Computed values

quartz (silica) (P3221), carbon at the silicon position adjacent to germanium at the silicon position, overall spin moment 0 μB when the defect charge is 0, 1 μB when it is -1 by HISS (remark: one charge is never the lowest (negative U); such values missed their lab check) → reorganization energy in charge state 0, from the optimized geometry of charge state -1 2.87 eV
bare tetragonal SrTiO3(001), SrO-ended, ordered monolayer of the phosphonic acid C12H27O3P (R-PO(OH)2 → RPO3H* + H*, R = dodecyl, H* on a surface anion), 4.95 molecules/nm², 3 per cell by r2SCAN+rVV10 on rev-vdW-DF2 geometries (remark: not checked against measurements) → grafting energy per molecule from the vapour onto the ungrafted surface (favourable when negative) -3.92 eV
a shorted capacitor of wurtzite Al0.67Sc0.33N (0001) between Ru(0001) electrodes, 8 cation planes thick, ordered alloy with zigzag chains of the rarer cation, hcp Ru strained to fit the film, abrupt single-domain model, with 1/3 N added for each outermost cation at its top interface, polarized away from the top interface by PBEsol with a finer k-mesh on r2SCAN+rVV10 geometries (remark: the same calculation in HSE06 missed its lab check) → electron Schottky barrier height with polarization pointing away from the interface 1.64 eV, electron Schottky barrier height with polarization pointing toward the interface 1.38 eV, hole injection barrier at the electrode from which the polarization points away 1.11 eV, hole SBH at the interface on the head side of the polarization vector 1.37 eV
Zn(C2H5)2 adsorbed on Mo(110) precovered with 5.3 I per nm², 1.12 nm² cell by rev-vdW-DF2 → smallest bond length between Zn of the adsorbate and Mo of the surface 2.68 angstrom, smallest bond length between C of the adsorbate and Mo of the surface 2.69 angstrom, d_max(Zn-C) within the adsorbate 2.07 angstrom, longest C–C bond in the adsorbed species 1.54 angstrom
niobium (Im-3m), silver interstitial migration by RPBE on r2SCAN geometries (remark: not checked against measurements) → highest saddle-point energy along the Ag diffusion path relative to bulk Ag 4.38 eV
amorphous Ga-Zn oxide (Ga:Zn = 5:1), O atom (bonded to 2 Ga; to 3 Ga without the defect; 2.68 Å from the defect) at an O vacancy holding one H (charge +1; as H on metal; the missing O was bonded to 3 Ga; nearest metals Ga at 1.8 Å, Ga at 2.3 Å, Ga at 3.1 Å, Zn at 3.1 Å and Ga at 3.5 Å) by r2SCAN (remark: such values missed their lab check; a learned potential made the glass) → ¹⁷O C_Q 5.95 MHz, η (EFG) 0.61
bare AlN(10-10) surface, band of the antisymmetric Al-N stretch of N bonded to three Al and Si (mixed with the skeletal bend at Al bonded to four N; the higher in wavenumber of 2 such; 2 modes per cell) at the reacting site after the step SiMe3(NMe2) → SiMe3* + NMe2*, simulation cell of 0.9 nm² by r2SCAN+rVV10 (remark: the product may have lower forms) → average interatomic distance in the bonds that stretch 1.930 angstrom, Cartesian IFC between the bonded atoms in the bond direction 6.6 eV/Å², contribution of the assigned motion to the band 44 %
Nb2N (P-31m), Ga migration by the interstitial mechanism by r2SCAN (remark: not checked against measurements) → migration barrier within the (001) plane 1.84 eV, 3D migration barrier 3.13 eV, highest saddle-point energy along the Ga diffusion path relative to bulk Ga 6.16 eV, relative energy of the true interstitial configuration, referenced to the most stable configuration with the atom on a host site 0.50 eV, diffusion barrier between interstitial sites, excluding paths that rest on a host atom's site 1.34 eV